Calculated properties

compound; case; functional; remark; initial-state In 1s binding energy relative to the average for indium in the defect-free film [eV]; ΔEB(In 1s, initial state) with respect to the same site in the defect-free cell [eV]
amorphous InGaZnO4 quenched at 270 K/ps; "In atom (with a share of the trapped electrons; neighbours O at 2.15, 2.16, 2.27, 2.34 and 2.37 Å; nearest metal Ga at 2.60 Å; 2.34 Å from the defect) at an O vacancy holding one H (charge -1; as H on metal; the missing O was bonded to 1 In, 1 Ga and 2 Zn; nearest metals Ga at 1.9 Å, Zn at 2.1 Å, In at 2.3 Å, Ga at 2.4 Å and Zn at 2.5 Å)"; DFT (r2SCAN); "not checked against measurements; a learned potential made the glass; metals trap two of the electrons, and in HSE06 such forms are almost never as stable as charge +1; without the cell's charged background, about 0.2 eV higher per unit of positive charge; with the core hole its sign may differ"; -0.29; -0.23